DFT results

crystal  system  functional  remark  result
gaseous TeO2  name: tellurium dioxide  ωB97X-D3(BJ)  -  zero-point energy E$_{ZP}$ 0.136 eV
gaseous Co(SiH3)⁺  quartet, cation of: (silyl)cobalt  ωB97X-D3(BJ)  -  zero-point energy E$_{ZP}$ 0.652 eV; lowest normal-mode frequency (harmonic) 239 cm⁻¹; highest harmonic vibrational frequency 2308 cm⁻¹
gaseous B(NH3)  name: ammineboron  ωB97X-D3(BJ)  the neutral has a lower form  zero-point energy E$_{ZP}$ 1.024 eV; lowest normal-mode frequency (harmonic) 424 cm⁻¹; highest harmonic vibrational frequency 3549 cm⁻¹
gaseous AsBr3⁺  doublet, cation of: arsenic tribromide  ωB97X-D3(BJ)  -  zero-point energy E$_{ZP}$ 0.084 eV
gaseous N2H2⁺  doublet, cation of: diazene  ωB97X-D3(BJ)  -  zero-point energy E$_{ZP}$ 0.723 eV
gaseous SnH3(OSiMe3)⁻  doublet, anion of: trihydrido(trimethylsiloxo)tin  ωB97X-D3(BJ)  -  zero-point energy E$_{ZP}$ 3.603 eV
gaseous SiMe2(SiMe3)⁺  singlet, cation of: dimethyl(trimethylsilyl)silicon  ωB97X-D3(BJ)  -  zero-point energy E$_{ZP}$ 5.051 eV
gaseous Mn2(CO)10⁺  doublet, rearranged, cation of: dimanganese decacarbonyl  ωB97X-D3(BJ)  -  zero-point energy E$_{ZP}$ 2.369 eV